Computed values

* RaNiO3 (P6_3/mmc): DFT-r2SCAN bulk modulus 122 GPa